Computed values

PbSnO2 in P4mm, sheet, 2 layers by PBE0@PBE → theoretical smallest direct gap 2.772 eV